BaGaBO3F2 (P6_3/m, #176), Na incorporated on the Ba sublattice, 1 in 6 by PBEsol -> net spin magnetization integrated over the cell 1 μ_B, maximum atom-resolved spin moment 0.062 μ_B
LiVTiSe4 (Cm, #8), (010) surface, 5.2 Å film by r2SCAN -> calculated energy band gap 0.00 eV